According to r2SCAN+rVV10, NaFeO2 [Pna21] has a formation energy of -1.81 eV per atom. In the lab, it shows a formation enthalpy of -698.3 kJ/mol (orthorhombic, 298 K).

At the r²SCAN level, Fe$_6$Si$_2$P [P$\bar{6}$2m] shows a formation energy of -0.27 eV per atom.

At the r2SCAN+U level, LiMgNiF$_6$ [Cmm2] shows a formation energy of -2.81 eV per atom.

At the r2SCAN+rVV10 level, NaPbNbTcO6 [P1] shows a formation energy of -2.16 eV per atom.